Computed values

Q: What does r2SCAN give for BaSr4Pd2 (space group Ima2)?
A: The heat of formation is -0.34 eV/atom.

Task: estimate the r²SCAN+rVV10 result for C14H15N3O5S2 (space group P1).
Answer: volume per atom 10.0 Å³/atom

Task: estimate the r²SCAN+rVV10 result for RbUTaS6 (space group P312).
Answer: calculated minimum vertical gap between the valence and conduction bands 1.27 eV and calculated electronic band gap E_g with SOC included 0.97 eV

Q: What does r2SCAN give for Ni4Zn3In (space group R-3m)?
A: The occupation n_3d per Ni atom is 9.0, the centroid of the occupied Ni 3d PDOS (E_F = 0) is -1.77 eV, the occupation n_3d per Zn atom is 10, the centroid of the occupied Zn 3d PDOS (E_F = 0) is -7.43 eV, the occupation n_5s per In atom is 1.3 and the centroid of the occupied In 5s PDOS (E_F = 0) is -6.87 eV.

Q: What does r2SCAN give for Y2AlSe (space group Cmcm)?
A: The ε_2^inter(3 eV) is 6.2 and the ε_2^inter(5 eV) is 7.7.

Q: What does r²SCAN+SOC give for HfW2O8 (hafnium tungstate) (space group P-3m1)?
A: The r2SCAN gap with SOC is 4.10 eV.

Task: estimate the r2SCAN result for Sc2ZrAl (space group I-4m2).
Answer: unscreened Drude plasma energy 1.99 eV, lowest plasmon energy 14.14 eV, Q_LSP (−ε′/ε″) at 633 nm 0.12, total solar absorptance of an opaque surface 42 %, daylight transmission at 10 nm thickness 21 % and mean imaginary part of the interband dielectric function from 800 to 2500 nm 37

Task: estimate the HSE06 result for CsK2B4PO10 (space group P-1).
Answer: calculated bandgap energy 6.68 eV

Q: What does r2SCAN give for ScHfZn4 (space group Pmmm)?
A: The calculated bandgap energy is 0.00 eV.

Task: estimate the HSE06 result for MgF2 (magnesium difluoride) (space group Imma).
Answer: calculated bandgap energy 8.60 eV
Experimentally, MgF2 (P42/mnm) has a band gap of 12.2 eV.

Task: estimate the r²SCAN+rVV10 result for KNaSc2Cl8 (space group P2/m).
Answer: mean atoms-in-molecules (AIM) charge on K 0.85 e, mean atoms-in-molecules (AIM) charge on Na 0.89 e, mean atoms-in-molecules (AIM) charge on Sc 2.03 e and mean atoms-in-molecules (AIM) charge on Cl -0.73 e

Q: What does r2SCAN give for YbYS3 (space group Cmcm)?
A: The E_hull is 43 meV per atom, the cohesive energy E_c is 5.21 eV/atom, the ρ_calc is 5.34 g cm⁻³ and the spin-orbit-corrected formation energy per atom is -2.224 eV/atom.

Q: What does r²SCAN shifted to the HSE06 gap give for Sr2HoSbO6 (space group P21/c)?
A: The static refractive index n(0) is 1.87, the optical permittivity ε_opt is 3.50, the real part of the complex refractive index at 589 nm is 1.90, the static electronic birefringence is 0.009, the Δn at 589 nm is 0.010 and the ν_d is 49.

Task: estimate the r2SCAN result for YPa2S3 (space group I4/mmm).
Answer: magnetic moment 0.10 μB per atom

Q: What does r2SCAN give for ScHf4Co5 (space group P4/mmm)?
A: The density of states at the Fermi level with spin-orbit coupling is 0.36 per eV per atom and the cohesive energy E_c including the spin-orbit interaction is 5.54 eV/atom.

Q: What does r²SCAN+rVV10 give for CsCu2TaS4 (space group Ama2)?
A: The occupation n_5p per Cs atom is 6.0, the centre of gravity of the occupied Cs 5p states with respect to the top of the valence band is -8.11 eV, the occupation n_3d per Cu atom is 9.7, the centre of gravity of the occupied Cu 3d states with respect to the top of the valence band is -2.07 eV, the occupation n_5d per Ta atom is 3.9 and the occupation n_3p per S atom is 4.7.

Q: What does r2SCAN give for Cs3NaPb4 (space group Cmcm)?
A: The mean Bader basin volume V_Bader of Cs is 45.6 Å³, the mean Bader basin volume V_Bader of Na is 12.1 Å³ and the mean Bader basin volume V_Bader of Pb is 53.4 Å³.

Task: estimate the r2SCAN result for RbPdTeO6 (space group P312).
Answer: heat of formation -0.93 eV/atom

Q: What does r2SCAN give for ErNi4Au (space group F-43m)?
A: The lightness (L*) is 84, the CIELAB a* is -2, the CIE b* is 6 and the C*_ab is 7.

Q: What does r²SCAN+rVV10 give for C16H15NO8 (space group P-1)?
A: The occupation n_2p per C atom is 2.5, the centre of gravity of the occupied C 2p states with respect to the top of the valence band is -5.25 eV, the occupation n_1s per H atom is 0.6, the centre of gravity of the occupied H 1s states with respect to the top of the valence band is -6.19 eV, the occupation n_2p per O atom is 4.6 and the centre of gravity of the occupied O 2p states with respect to the top of the valence band is -4.37 eV.

Task: estimate the r²SCAN+rVV10 result for Si2PoSe3 (space group Cm).
Answer: density of states effective mass for electrons 0.61 m₀, effective conduction band density of states (300 K) 1.2e+19 per cm³, spacing of the two lowest CBs 1.61 eV, hole effective mass m_h* 1.5 m₀, m_h* (DOS) 2.9 m₀ and effective density of states in the valence band at room temperature 1.3e+20 per cm³

Q: What does r²SCAN+rVV10 give for Cu2GeTe4 (space group I-42m)?
A: The B_0 is 39 GPa.

Q: What does r2SCAN give for L21 Co2CrAl?
A: The rigidity modulus is 116 GPa, the Young's modulus E is 295 GPa, the Poisson's ratio (μ) is 0.27, the ρ_calc is 7.19 g cm⁻³, the bulk modulus is 216 GPa and the universal anisotropic index is 1.2.

Q: What does r²SCAN+rVV10 give for HgAs2S4 (space group C2/m)?
A: The occupation n_5d per Hg atom is 9.9, the centre of gravity of the occupied Hg 5d states with respect to the top of the valence band is -6.75 eV, the occupation n_4s per As atom is 1.9, the centre of gravity of the occupied As 4s states with respect to the top of the valence band is -9.82 eV, the occupation n_4p per As atom is 2.6 and the occupation n_3p per S atom is 4.5.